The (20-1) surface of SnNbO4 (Cm) was studied in r2SCAN (remark: may be polar), where its surface formation energy equals 0.75 J/m2.
a Sn$_{3}$SbSe$_{6}$(10$\bar{1}$) slab (P2$_{1}$/m) was studied in r2SCAN+rVV10 (remark: perhaps lowered by a distortion), where its surface formation energy equals 0.21 J/m2.
Within r2SCAN, a BeNiP(101) slab (Pnma) (no spin) is found to have a surface formation energy of 1.03 J/m2.
Within r2SCAN, a ZnTi$_{2}$O(130) slab (Cmcm) is found to have a surface formation energy of 1.64 J/m2.